spinel Y2CdS4 [Fd-3m], (111) surface by r2SCAN -> surface energy 0.8 J/m2
monoclinic Nb2P4O15 (10-2) [P21, no. 4] by r2SCAN -> surface energy 0.7 J/m2